GW (G0W0@r2SCAN) predicts that tetragonal Ag2BiGaS4 in I-42m (in the Ag2InGaS4 lattice) has a calculated band gap of 1.31 eV. DFT (LDA) gives Ca4Mg2As2BiSb in Cm (+0.5% uniaxial strain along [001]) a calculated band gap of 0.93 eV. DD-PBE0 predicts that Y4Cu4Se3STe4 in Pm has a calculated band gap of 1.94 eV. DFT-HSE06 predicts that orthorhombic Cl3FK2V in Immm (antiferromagnetic order between adjacent (001) planes) has a calculated band gap of 3.16 eV. HSE06+D3 gives triclinic C4H8N2O2Se in P-1 ((010) plane strained biaxially by +0.5%) a calculated band gap of 3.40 eV. DFT-r2SCAN predicts that tetragonal BaCuPTe4 in I-4 has a calculated band gap of 0.29 eV. DFT-HSE06 predicts that TiRuBr6 in P-31m (+1% biaxial strain in the (0001) plane) has a calculated band gap of 1.43 eV. DFT-HSE06 gives trigonal Ag2BaC2O6 in P-3 (in the PbAg2C2O6 lattice) a calculated band gap of 4.20 eV. DFT-PBEsol predicts that Bi3MnFeSb3O14 in R-3m (remark: not the ground state) has a calculated band gap of 0.00 eV. BEEF-vdW gives cubic BaGeHgSr in F-43m (remark: doubtful: the gap is so narrow that the bands may be crossed or inverted) a calculated band gap of 0.03 eV. mBEEF gives rhombohedral CMn2Zn in R-3m a calculated band gap of 0.00 eV. TASK gives Mg2Hg2SSe3 in R3m (+1.5% uniaxial strain along [1-100], other dimensions held) a calculated band gap of 0.92 eV. GW (G0W0@PBE) gives cubic CrRu3 in Pm-3m (ε_[001] = +2.4%, uniaxial) a calculated band gap of 0.00 eV. HSE06+D3 predicts that monoclinic S in P21/c (ε_[001] = -2.4%, uniaxial) (remark: doubtful: the k-points may have missed a band edge, or a crossing of bands) has a calculated band gap of 3.53 eV. In the lab, unstrained S (orthorhombic, Fddd) shows a band gap of 2.6 eV. HSE06@PBE predicts that Sr2MgSO6 in Fm-3m has a calculated band gap of 4.21 eV. LAK gives monoclinic C3HfN3Zr5 in Cm ((001) in-plane biaxial strain of -3.6%, no out-of-plane cell relaxation) a calculated band gap of 0.00 eV. HSE06+D3 gives cubic CSe2 in Pa-3 (at a pressure of 1 GPa) a calculated band gap of 3.19 eV. DFT-r2SCAN predicts that tetragonal Cd2PbSeTe2 in I4/mmm has a calculated band gap of 0.00 eV. DFT-HSE06 predicts that rhombohedral AlInSb2 in R3m ((0001) plane strained biaxially by +1%) has a calculated band gap of 0.91 eV. r2SCAN+D3(BJ) predicts that monoclinic Br3V in C2/m (antiferromagnetic order between adjacent (001) planes) has a calculated band gap of 0.42 eV. DFT-HSE06 predicts that monoclinic AlGaN4Y2 in C2/m has a calculated band gap of 2.17 eV. DFT-HSE06 predicts that trigonal AlAs3Ga5Sb3 in P3m1 has a calculated band gap of 0.25 eV. DFT-PBEsol predicts that monoclinic NNbTa in Cm ((001) in-plane biaxial strain of +1.5%, no out-of-plane cell relaxation) has a calculated band gap of 0.00 eV. HSEsol predicts that ThBi in R-3m has a calculated band gap of 0.00 eV.